Calculations on tetragonal CdAg2SiS4 in I-42m with HSE06+D3 yield a mean atomic volume of 21.5 Å^3/atom.